compound; space group; case; theory; remark; principal ²⁷Al hyperfine coupling of smallest magnitude [MHz]; principal ²⁷Al hyperfine coupling of second-largest magnitude [MHz]; principal ²⁷Al hyperfine coupling of largest magnitude [MHz]
wurtzite aluminum nitride; No. 186; yttrium-for-aluminum substitution paired with a zirconium-for-aluminum substitution (Y_Al–Zr_Al), charge 0, spin 1/2, about Cs symmetry, nucleus: Al with 4 N at 1.87 to 1.93 Å, 3.0 Å from the atom with the most spin; HSE06; the isotropic part lacks core polarization; 27.6; 28.2; 30.6
theta-aluminum oxide; -; hafnium-for-aluminum substitution paired with a hafnium-for-aluminum substitution (Hf_Al–Hf_Al), charge +1, spin 1/2, on the Al site with 6 O at a mean 1.93 Å and the Al site with 6 O at a mean 1.93 Å, about Cs symmetry, nucleus: Al with 4 O at 1.74 to 1.78 Å, 3.25 Å from the atom with the most spin, mean of 2 alike; HSE06; the isotropic part lacks core polarization; 8.48; 9.09; 10.3